First-principles data

Hf2Mo2CN [Cmmm], (100) surface, 10.4 Å film by PET-OMat-S (machine-learned potential) -> surface energy 1.72 J/m2
Te-I, (0001) surface, 5.9 Å thick by PET-MAD-S 1.6 (machine-learned potential) -> surface energy 0.34 J/m2
2H-GaAs, (11$\bar{2}$0) surface, 6.0 Å thick by vdW-DF-C09 (remark: doubtful: it includes the strain energy of another functional's geometry) -> surface energy 0.75 J/m2; vs expt.: GaAs (zinc-blende, F-43m): surface energy = 0.86 J/m² ((110) face)
AgBiPI [R3m], (11-20) surface, 4.1 Å film by MACE-MPA-0 (machine-learned potential) -> surface energy 0.10 J/m2
monoclinic TaAlO$_{4}$ [No. 12], (1 0 0) surface, 5.8 Å thick by SevenNet-0 (machine-learned potential) -> surface energy 0.64 J/m2
NaCl-type BaS, (1 1 0) surface, 13.7 Å thick by PBEsol+D3(BJ) -> surface energy 0.96 J/m2
monoclinic AlGaInN$_{3}$ [No. 8], (0 1 0) surface, 9.8 Å thick by LDA (remark: doubtful: it includes the strain energy of another functional's geometry) -> surface energy 1.97 J/m2
cubic SrH$_{2}$ [No. 225], (1 1 1) surface, 6.8 Å thick by GGA-PBE -> surface energy 0.30 J/m2
LaYO3 [P3m1], (11-20) surface, 5.7 Å film by BLYP (remark: doubtful: it includes the strain energy of another functional's geometry) -> surface energy 1.02 J/m2
orthorhombic AlCu$_{3}$ [No. 59], (1 0 0) surface, 8.3 Å thick by PET-OMat-S (machine-learned potential) -> surface energy 1.38 J/m2
In [P63/mmc], (0001) surface, 8.3 Å film by GGA-PBEsol (remark: doubtful: it includes the strain energy of another functional's geometry) -> surface energy 0.42 J/m2; vs expt.: In (I4/mmm): mean surface energy = 0.63 J/m² (generally measured just below melting point)
cubic InN [No. 216], (1 1 0) surface, 7.1 Å thick by LDA (remark: doubtful: it includes the strain energy of another functional's geometry) -> surface energy 1.52 J/m2